Q: What does r²SCAN give for a complex of Nb substituting for W and O substituting for Se (NbW–OSe) in 2H-tungsten(IV) selenide (P6₃/mmc, #194) (2H polytype, at the measured lattice, charge -1, Cs symmetry, local vibrational mode: the 4th highest of 5, mostly of atoms other than the defect's O) (remark: may lie within the host's longitudinal optical band)?
A: The mode KE fraction on one Nb (2.11 Å from defect O) is 0.41, the modal KE fraction (nearby Se, maximum of 3 values) is 0.11, the fraction of the mode's kinetic energy on a nearby Se atom (2nd largest contribution among 3 such atoms) is 0.04 and the fraction of the mode's kinetic energy on a nearby Se atom (3rd largest contribution among 3 such atoms) is 0.04.

Q: What does r²SCAN give for C on P's site next to O on P's site in zinc-blende InP (F-43m) (charge 0, Cs symmetry, local vibrational mode: the highest of 6, mainly a stretch of In-C) (remark: the structure may be metastable in r2SCAN)?
A: The mode kinetic energy fraction on the defect C is 0.95, the fraction of the mode's kinetic energy on one In atom 2.17 Å from the defect C atom is 0.03 and the tilt of the defect C atom's oscillation direction away from ⟨100⟩ is 23 deg.

Q: What does r²SCAN give for a complex of a single vacancy and interstitial H (V_C–Hᵢ) in diamond (carbon) (charge -2, Cs symmetry, local vibrational mode: the highest of 2, mainly a stretch of C-H) (remark: may depend on the cell's size and k-points)?
A: The mode kinetic energy fraction on the defect H is 0.92, the mode KE fraction on one C (1.10 Å from defect H) is 0.08 and the tilt of the defect H atom's oscillation direction away from ⟨111⟩ is 1 deg.

Q: What does r²SCAN give for Zn on Ga's site next to interstitial Be in wurtzite GaN (P63mc) (charge +1, Cs symmetry, local vibrational mode: the 4th highest of 7, mostly of atoms other than the defect's Be, in a phonon gap)?
A: The fractional contribution to the mode's kinetic energy from the larger contributor of 2 nitrogen atoms 1.65 Å from the defect's beryllium is 0.28, the fractional contribution to the mode's kinetic energy from the smaller contributor of 2 nitrogen atoms 1.65 Å from the defect's beryllium is 0.28, the fraction of the mode's kinetic energy on one N atom 1.75 Å from the defect Be atom is 0.22, the mode kinetic energy fraction on the defect Be is 0.09, the squared amplitude of the normalised mass-weighted eigenvector on a Ga atom 2.27 Å from the defect Be, larger of 2 such values is 0.02 and the squared amplitude of the normalised mass-weighted eigenvector on a Ga atom 2.27 Å from the defect Be, smaller of 2 such values is 0.02.

Q: What does r²SCAN give for interstitial H (Hᵢ) in cuprite (red copper oxide) (charge +1, Cs symmetry, local vibrational mode: the highest of 6 found about its light atoms, mainly a stretch of O-H) (remark: the structure may be metastable in r2SCAN)?
A: The mode kinetic energy fraction on the defect H is 0.94, the fraction of the mode's kinetic energy on one O atom 0.98 Å from the defect H atom is 0.06 and the tilt of the defect H atom's oscillation direction away from ⟨111⟩ is 5 deg.

Q: What does r²SCAN give for a complex of B substituting for Mg and Ga substituting for Mg (BMg–GaMg) in rock-salt magnesium monoxide (charge +2, Cs symmetry, local vibrational mode: the 2nd highest of 4)?
A: The mode kinetic energy fraction on the defect B is 0.74, the KE(O)/KE(mode) for O at 1.41 Å from defect B (maximum over 3 such atoms) is 0.14, the fraction of the mode's kinetic energy on an O atom 1.41 Å from the defect's B (2nd largest fraction among 3 such atoms) is 0.04, the fraction of the mode's kinetic energy on an O atom 1.41 Å from the defect's B (3rd largest fraction among 3 such atoms) is 0.04 and the tilt of the defect B atom's oscillation direction away from ⟨111⟩ is 19 deg.

Task: estimate the r²SCAN result for a complex of Al substituting for Ge and P substituting for Ge (AlGe–PGe) in alpha-quartz germanium(IV) oxide (P3₁21, #152) (charge 0, C1 symmetry, local vibrational mode: the 10th highest of 12, in a phonon gap).
Answer: fraction of the mode's kinetic energy on one O atom 1.50 Å from the defect P atom 0.17, fractional contribution to the mode's kinetic energy from the larger contributor of 2 oxygen atoms 1.55 Å from the defect's phosphorus 0.15, mode kinetic energy fraction on the defect P 0.12, fractional contribution to the mode's kinetic energy from the smaller contributor of 2 oxygen atoms 1.55 Å from the defect's phosphorus 0.10, fraction of the mode's kinetic energy on one O atom 1.56 Å from the defect P atom 0.08 and squared amplitude of the normalized mass-weighted eigenvector on a nearby Ge atom (larger value of 2 such atoms) 0.08

Task: estimate the r²SCAN result for a complex of Al substituting for La and N substituting for O (AlLa–NO) in hexagonal lanthanum sesquioxide (charge +2, at a 4-fold site of O, C1 symmetry, local vibrational mode: the highest of 5, mainly a stretch of O-N).
Answer: mode kinetic energy fraction on the defect N 0.54, fraction of the mode's kinetic energy on one O atom 1.38 Å from the defect N atom 0.45 and vibration angle of the defect's N atom with respect to the c-axis 51 deg

Q: What does r²SCAN give for a complex of N substituting for S and N substituting for S (NS–NS) in tungstenite (tungsten(IV) sulfide) (P6₃/mmc, #194) (2H polytype, at the measured lattice, charge 0, Cs symmetry, local vibrational mode: the 4th highest of 8, shared by the defect's N and N)?
A: The proportion of the vibrational mode's kinetic energy carried by the other atom of the defect's N pair is 0.50, the fraction of the mode's kinetic energy on one of the two N atoms of the defect is 0.44, the mode KE fraction on one W (2.00 Å from defect N) is 0.02 and the angle between the c axis and the displacement of the other of the two N atoms in the defect is 51 deg.

Q: What does r²SCAN give for Mg on Ga's site next to interstitial Li in zinc-blende GaAs (F-43m) (charge 0, C2v symmetry, local vibrational mode: the 3rd highest of 6)?
A: The mode kinetic energy fraction on the defect Li is 0.82, the fraction of the mode's kinetic energy on one As atom 2.52 Å from the defect Li atom is 0.04, the fraction of the mode's kinetic energy on one As atom 2.51 Å from the defect Li atom is 0.04, the mode kinetic energy fraction on the defect Mg is 0.04 and the tilt of the defect Li atom's oscillation direction away from ⟨110⟩ is 2 deg.

Q: What does r²SCAN give for Mg on B's site next to interstitial H in BN (F-43m) (charge -2, Cs symmetry, local vibrational mode: the highest of 3, mainly a stretch of B-H)?
A: The mode kinetic energy fraction on the defect H is 0.96, the mode KE fraction on one B (1.16 Å from defect H) is 0.03 and the tilt of the defect H atom's oscillation direction away from ⟨111⟩ is 16 deg.

Q: What does r²SCAN give for Li on Al's site next to interstitial H in wurtzite AlN (P63mc) (charge -1, C3v symmetry, local vibrational mode: the highest of 2, mainly a stretch of N-H)?
A: The mode kinetic energy fraction on the defect H is 0.94, the fraction of the mode's kinetic energy on one N atom 1.01 Å from the defect H atom is 0.06 and the vibration angle of the defect's H atom with respect to the c-axis is 0 deg.